Simulation summary

| Formula | Space group | System | Functional | Remark | Result |
|---|---|---|---|---|---|
| CoIrV | #194 | - | hybrid DFT (HSE06) | without LO-TO splitting | highest optical phonon frequency at Γ 292 1/cm |
| CoWZrSi2 | #119 | biaxial ε∥ = -1.5%, (110) plane | DFT-PBEsol | - | softest optical mode frequency at q = 0 (negative if unstable) 96.12 1/cm |